Task: estimate the r²SCAN+rVV10 result for Sr3La4Se8 (C2/m).
Answer: Sr-4d N(E_F) per eV per Sr atom 0.26, La-5d N(E_F) per eV per La atom 0.76, La-4f N(E_F) per eV per La atom 0.11 and Se-4p N(E_F) per eV per Se atom 0.038

Task: estimate the r2SCAN result for YbCu4Ga8 (I4/mmm).
Answer: Yb-5d N(E_F) per eV per Yb atom 0.28, Yb-4f N(E_F) per eV per Yb atom 0.55, Cu-3d N(E_F) per eV per Cu atom 0.083, Ga-4s N(E_F) per eV per Ga atom 0.092 and Ga-4p N(E_F) per eV per Ga atom 0.19

Q: What does r2SCAN give for γ-molybdenum monocarbide?
A: The Mo-4d N(E_F) per eV per Mo atom is 0.28 and the C-2p N(E_F) per eV per C atom is 0.078.

Task: estimate the r2SCAN result for TaNb6Zn (Amm2).
Answer: Ta-5d N(E_F) per eV per Ta atom 1.10, Nb-4d N(E_F) per eV per Nb atom 1.03 and Zn-3d N(E_F) per eV per Zn atom 0.038

Q: What does r2SCAN give for Y3MgAgAu2Ga2 (Amm2)?
A: The Y-4d N(E_F) per eV per Y atom is 0.76, the Ag-4d N(E_F) per eV per Ag atom is 0.046, the Au-5d N(E_F) per eV per Au atom is 0.065, the Ga-4s N(E_F) per eV per Ga atom is 0.033 and the Ga-4p N(E_F) per eV per Ga atom is 0.48.

Q: What does r2SCAN give for U3Ru4Al12 (P6_3/mmc)?
A: The U-6d N(E_F) per eV per U atom is 0.45, the U-5f N(E_F) per eV per U atom is 1.26, the Ru-4d N(E_F) per eV per Ru atom is 0.34 and the Al-3p N(E_F) per eV per Al atom is 0.16.

Q: What does r2SCAN give for HfMn4Al (F-43m)?
A: The Hf-5d N(E_F) per eV per Hf atom is 0.46, the Mn-3d N(E_F) per eV per Mn atom is 0.59 and the Al-3p N(E_F) per eV per Al atom is 0.28.

Task: estimate the r2SCAN result for Sc5Se5S2 (C2/m).
Answer: Sc-3d N(E_F) per eV per Sc atom 0.43, Se-4p N(E_F) per eV per Se atom 0.029 and S-3p N(E_F) per eV per S atom 0.020

Task: estimate the r2SCAN result for Sr2Mg16Zn (R3m).
Answer: Sr-4d N(E_F) per eV per Sr atom 1.12 and Zn-3d N(E_F) per eV per Zn atom 0.003

Q: What does r2SCAN give for MgPd4Sb (C2/m)?
A: The Pd-4d N(E_F) per eV per Pd atom is 0.33, the Sb-5s N(E_F) per eV per Sb atom is 0.10 and the Sb-5p N(E_F) per eV per Sb atom is 0.57.

Q: What does r²SCAN+rVV10 give for K4ThPu3S8 (R-3m)?
A: The Th-6d N(E_F) per eV per Th atom is 0.17, the Th-5f N(E_F) per eV per Th atom is 0.14, the Pu-6d N(E_F) per eV per Pu atom is 0.23, the Pu-5f N(E_F) per eV per Pu atom is 2.59 and the S-3p N(E_F) per eV per S atom is 0.026.

Q: What does r2SCAN give for YRh5InAs2 (P4/mmm)?
A: The Y-4d N(E_F) per eV per Y atom is 0.12, the Rh-4d N(E_F) per eV per Rh atom is 0.79, the In-5s N(E_F) per eV per In atom is 0.097, the In-5p N(E_F) per eV per In atom is 0.057, the As-4s N(E_F) per eV per As atom is 0.013 and the As-4p N(E_F) per eV per As atom is 0.17.

Q: What does r2SCAN give for Ca3Zn8In3 (Immm)?
A: The Ca-3d N(E_F) per eV per Ca atom is 0.58, the Zn-3d N(E_F) per eV per Zn atom is 0.007, the In-5s N(E_F) per eV per In atom is 0.047 and the In-5p N(E_F) per eV per In atom is 0.38.

Task: estimate the r2SCAN result for Sc4Pd7Si2 (Pbam).
Answer: Sc-3d N(E_F) per eV per Sc atom 0.59, Pd-4d N(E_F) per eV per Pd atom 0.16 and Si-3p N(E_F) per eV per Si atom 0.43

Q: What does r²SCAN+rVV10 give for Er5Bi3 (Pnma)?
A: The Er-5d N(E_F) per eV per Er atom is 0.92, the Bi-6s N(E_F) per eV per Bi atom is 0.007 and the Bi-6p N(E_F) per eV per Bi atom is 0.086.

Q: What does r2SCAN give for Ti3Ta3Pt2 (Pmm2)?
A: The Ti-3d N(E_F) per eV per Ti atom is 0.52, the Ta-5d N(E_F) per eV per Ta atom is 0.41 and the Pt-5d N(E_F) per eV per Pt atom is 0.15.

Q: What does r²SCAN+rVV10 give for C8H4Cl2CuN2S4 (C2/m)?
A: The Cu-3d N(E_F) per eV per Cu atom is 1.22, the C-2p N(E_F) per eV per C atom is 0.12, the N-2p N(E_F) per eV per N atom is 0.22, the H-1s N(E_F) per eV per H atom is 0.004, the S-3p N(E_F) per eV per S atom is 0.27 and the Cl-3p N(E_F) per eV per Cl atom is 0.25.

Task: estimate the r2SCAN result for Y2Au3Zn (Fmmm).
Answer: Y-4d N(E_F) per eV per Y atom 1.13, Au-5d N(E_F) per eV per Au atom 0.062 and Zn-3d N(E_F) per eV per Zn atom 0.007

Q: What does r2SCAN give for Y4CTe (C2/c)?
A: The Y-4d N(E_F) per eV per Y atom is 0.84, the C-2p N(E_F) per eV per C atom is 0.13, the Te-5s N(E_F) per eV per Te atom is 0.005 and the Te-5p N(E_F) per eV per Te atom is 0.064.

Q: What does r2SCAN give for BaSr5Zn6 (Cmmm)?
A: The Ba-5d N(E_F) per eV per Ba atom is 0.90, the Sr-4d N(E_F) per eV per Sr atom is 0.76 and the Zn-3d N(E_F) per eV per Zn atom is 0.005.

Task: estimate the r2SCAN result for YGaSi (Imma).
Answer: Y-4d N(E_F) per eV per Y atom 0.27, Ga-4s N(E_F) per eV per Ga atom 0.008, Ga-4p N(E_F) per eV per Ga atom 0.076 and Si-3p N(E_F) per eV per Si atom 0.098

Q: What does r2SCAN give for HfTiAu (P4/nmm)?
A: The Hf-5d N(E_F) per eV per Hf atom is 0.47, the Ti-3d N(E_F) per eV per Ti atom is 0.75 and the Au-5d N(E_F) per eV per Au atom is 0.045.

Q: What does r2SCAN give for Ba8SrPt4 (C2/m)?
A: The Ba-5d N(E_F) per eV per Ba atom is 0.46, the Sr-4d N(E_F) per eV per Sr atom is 0.86 and the Pt-5d N(E_F) per eV per Pt atom is 0.036.

Task: estimate the r²SCAN+rVV10 result for InSnSb2 (R-3m).
Answer: In-5s N(E_F) per eV per In atom 0.098, In-5p N(E_F) per eV per In atom 0.21, Sn-5s N(E_F) per eV per Sn atom 0.10, Sn-5p N(E_F) per eV per Sn atom 0.21, Sb-5s N(E_F) per eV per Sb atom 0.031 and Sb-5p N(E_F) per eV per Sb atom 0.71

Q: What does r2SCAN give for Ti3In5 (P21/m)?
A: The Ti-3d N(E_F) per eV per Ti atom is 1.04, the In-5s N(E_F) per eV per In atom is 0.035 and the In-5p N(E_F) per eV per In atom is 0.16.

Q: What does r2SCAN give for Co21Sn2B6 (Fm-3m)?
A: The Co-3d N(E_F) per eV per Co atom is 1.10, the Sn-5s N(E_F) per eV per Sn atom is 0.077, the Sn-5p N(E_F) per eV per Sn atom is 0.22 and the B-2p N(E_F) per eV per B atom is 0.26.

Task: estimate the r²SCAN+rVV10 result for Sn6Te5S (C2/m).
Answer: Sn-5s N(E_F) per eV per Sn atom 0.00, Sn-5p N(E_F) per eV per Sn atom 0.008, Te-5s N(E_F) per eV per Te atom 0.002, Te-5p N(E_F) per eV per Te atom 0.001 and S-3p N(E_F) per eV per S atom 0.001

Q: What does r2SCAN give for Ag5Au6Ga (Immm)?
A: The Ag-4d N(E_F) per eV per Ag atom is 0.047, the Au-5d N(E_F) per eV per Au atom is 0.088, the Ga-4s N(E_F) per eV per Ga atom is 0.14 and the Ga-4p N(E_F) per eV per Ga atom is 0.51.

Q: What does r2SCAN give for Ca2Pt4InGe3 (P-4m2)?
A: The Ca-3d N(E_F) per eV per Ca atom is 0.34, the Pt-5d N(E_F) per eV per Pt atom is 0.35, the In-5s N(E_F) per eV per In atom is 0.049, the In-5p N(E_F) per eV per In atom is 0.38, the Ge-4s N(E_F) per eV per Ge atom is 0.038 and the Ge-4p N(E_F) per eV per Ge atom is 0.44.

Q: What does r2SCAN give for YCr2Si2 (I4/mmm)?
A: The Y-4d N(E_F) per eV per Y atom is 0.44, the Cr-3d N(E_F) per eV per Cr atom is 0.57 and the Si-3p N(E_F) per eV per Si atom is 0.20.

Q: What does r2SCAN give for PrMgNi4H4 (Pmn2_1)?
A: The Pr-5d N(E_F) per eV per Pr atom is 0.20, the Ni-3d N(E_F) per eV per Ni atom is 0.32 and the H-1s N(E_F) per eV per H atom is 0.036.

Task: estimate the r2SCAN result for ZrMnCuSi2 (I-4m2).
Answer: Zr-4d N(E_F) per eV per Zr atom 0.51, Mn-3d N(E_F) per eV per Mn atom 0.59, Cu-3d N(E_F) per eV per Cu atom 0.064 and Si-3p N(E_F) per eV per Si atom 0.073